Simulation summary

At the HSE06 on r2SCAN geometries level, an O atom (bonded to 3 In and 1 Zn at 1.96 to 2.37 Å) in amorphous In-Zn oxide (In:Zn = 1:3) (defect-free, quenched sample 6) (remark: such values missed their lab check; a learned potential made the glass) shows a ¹⁷O quadrupole coupling C_Q (eQV_zz/h) of 3.11 MHz.

According to LAK on r2SCAN geometries, an O atom (bonded to 2 In and 2 Ga; 3.85 Å from the defect) at interstitial H (charge +1; as a hydroxyl; nearest metals Ga at 2.4 Å, Ga at 2.5 Å, In at 2.7 Å, Ga at 2.9 Å and Ga at 3.0 Å) in amorphous In-Ga-Zn-O (In:Ga:Zn = 2:3:1) (remark: such values missed their lab check; a learned potential made the glass) has a ¹⁷O quadrupole coupling C_Q (eQV_zz/h) of 1.74 MHz.

At the DFT-r2SCAN level, an O atom (bonded to 1 In and 3 Zn; 3.11 Å from the defect) at an O vacancy (charge +2; the missing O was bonded to 1 In and 2 Zn; nearest metals Zn at 1.9 Å, Zn at 2.2 Å, Zn at 2.6 Å, In at 3.0 Å and In at 3.4 Å) in amorphous In-Ga-Zn-O (In:Ga:Zn = 1:1:4) (remark: such values missed their lab check; a learned potential made the glass) shows a ¹⁷O quadrupole coupling C_Q (eQV_zz/h) of -1.75 MHz and a quadrupole asymmetry parameter η of 0.58.

According to DFT-r2SCAN, an O atom (neighbours Ga at 1.84 Å (which has 4 O), Ga at 1.87 Å (4 O), Ga at 1.88 Å (5 O); 1.93 Å from the defect) at an O vacancy (charge +2; the missing O was bonded to 3 Ga; nearest metals Ga at 2.0 Å, Ga at 2.1 Å, Ga at 2.7 Å, Ga at 2.9 Å and Ga at 3.3 Å) in amorphous Ga-Zn oxide (Ga:Zn = 5:1) (remark: such values missed their lab check; a learned potential made the glass; includes a lasting rearrangement of the glass) has a ¹⁷O quadrupole coupling C_Q (eQV_zz/h) of 5.28 MHz and a quadrupole asymmetry parameter η of 0.51.

At the DFT-r2SCAN level, an O atom (bonded to 2 Ga and 1 Zn at 1.83 to 1.97 Å) in amorphous In-Ga-Zn-O (In:Ga:Zn = 1:3:2) (melt-quench model no. 6, without defects) (remark: such values missed their lab check; a learned potential made the glass) shows a ¹⁷O quadrupole coupling C_Q (eQV_zz/h) of 4.68 MHz and a quadrupole asymmetry parameter η of 0.41.

According to LAK on r2SCAN geometries, an O atom (of a hydroxyl; neighbours Ga at 1.94 Å (which has 4 O), Zn at 2.04 Å (4 O), Zn at 2.10 Å (4 O); H at 0.983 Å; 0.98 Å from the defect) at interstitial H (charge -1; as a hydroxyl; nearest metals Ga at 2.3 Å, Zn at 2.4 Å, Zn at 2.6 Å, Zn at 2.7 Å and Zn at 3.0 Å) in amorphous ternary oxide containing gallium and zinc in a mole ratio of 1 to 2 (remark: such values missed their lab check; a learned potential made the glass; metals trap two of the electrons, and in HSE06 such forms are almost never as stable as charge +1; includes a lasting rearrangement of the glass) has a ¹⁷O quadrupole coupling C_Q (eQV_zz/h) of -5.59 MHz and a quadrupole asymmetry parameter η of 0.35.

According to HSE06 on r2SCAN geometries, an O atom (bonded to 1 In and 3 Zn; 3.05 Å from the defect) at interstitial H (charge +1; as a hydroxyl; nearest metals Zn at 2.4 Å, In at 2.6 Å, In at 2.7 Å, In at 2.8 Å and Zn at 2.8 Å) in amorphous ternary oxide containing indium and zinc in a mole ratio of 5 to 1 (remark: such values missed their lab check; a learned potential made the glass) has a ¹⁷O quadrupole coupling C_Q (eQV_zz/h) of -0.80 MHz.

At the LAK on r2SCAN geometries level, an O atom (bonded to 2 In and 1 Ga; 3.72 Å from the defect) at an O vacancy (charge 0; the missing O was bonded to 1 In and 2 Ga; nearest metals In at 1.7 Å, Ga at 1.8 Å, Ga at 2.8 Å, Ga at 3.1 Å and In at 3.3 Å) in amorphous ternary oxide containing indium and gallium in a mole ratio of 1 to 2 (remark: such values missed their lab check; a learned potential made the glass; includes a lasting rearrangement of the glass) shows a ¹⁷O quadrupole coupling C_Q (eQV_zz/h) of 5.39 MHz.